DFT results

[AFQMC] AsSeBr in P21/m: cohesive energy (E_coh) = 2.613 eV per atom
[AFQMC] Ba2PbF6 in Immm: cohesive energy (E_coh) = 4.973 eV per atom
[AFQMC] AgAlSe2 in P-4m2: cohesive energy (E_coh) = 3.639 eV per atom
[AFQMC] CaO2 in C2/c: cohesive energy (E_coh) = 4.583 eV per atom
[AFQMC] SrGeN2 in I-42d: cohesive energy (E_coh) = 4.558 eV per atom
[AFQMC] Al3BP4 in Amm2: cohesive energy (E_coh) = 4.345 eV per atom
[AFQMC] CsH2N in P21/m: cohesive energy (E_coh) = 2.989 eV per atom
[AFQMC] BN in Fmm2: cohesive energy (E_coh) = 6.776 eV per atom [observed: BN (zincblende, F-43m): cohesive energy 6.8 eV per atom]